Calculated properties

Co1 Cu1 P1 [F4̄3m] | GGA-PBEsol | C44: 71.08 GPa | polycrystalline Poisson's ratio ν (Hill average): 0.355 | polycrystalline longitudinal sound velocity: 6.185 km/s | speed of sound (shear waves, polycrystal): 2.934 km/s | θD from the mean sound velocity: 429.5 K